ordered Ta0.5Nb0.5N (P321, No. 150)
functional: rMS-RPBEl
density of states within about 0.4 eV of the Fermi level: 0.127 states/eV per atom